Calculations on rubidium hexafluorotitanate(IV) (#186) with DFT (r2SCAN) (remark: without LO-TO splitting) yield a highest phonon wavenumber at q = 0 (without LO–TO splitting) of 643 1/cm.

With DFT (PBEsol), we obtain for KBF4 (I-42m) (remark: without LO-TO splitting) a highest phonon wavenumber at q = 0 (without LO–TO splitting) of 1030 1/cm.

With DFT (r2SCAN), we obtain for CsNbMoO6 (Ima2) (remark: without LO-TO splitting) a highest phonon wavenumber at q = 0 (without LO–TO splitting) of 946 1/cm.

Calculations on lanthanum copper oxytelluride (#129) with DFT (r2SCAN) (remark: without LO-TO splitting) yield a highest phonon wavenumber at q = 0 (without LO–TO splitting) of 409 1/cm.